Simulation summary

Q: What does optB86b-vdW on r2SCAN geometries give for Au migration by the vacancy mechanism in MoC (space group P-6m2) (on C's site, paired with a vacancy of C) (remark: not checked against measurements; an upper bound; activation energies built on it missed their lab check)?
A: The activation energy for migration within the (001) plane is 3.03 eV, the Em (3D), upper bound is 4.27 eV and the maximum saddle-point energy of the dopant-moving jumps, with the lowest dopant–vacancy pair as zero is 1.90 eV.

Task: estimate the r2SCAN on r2SCAN+rVV10 geometries result for a surface Hf atom (bonded to 6 O; 0.8 Å below the adsorbate-free surface's top heavy atom) beside intact adsorbed HCOOH on pristine monoclinic HfO2(001) (adsorbed at a surface density of 0.95 × 10¹⁴ per cm²) (remark: the surface is metastable, as it has a lower form; at best metastable, as a reacted form is lower; a bond of the surface opens).
Answer: Q_Bader of Hf (ground state) 2.65 e and atoms-in-molecules (AIM) charge on Hf with the core vacancy present and its charge counted 2.79 e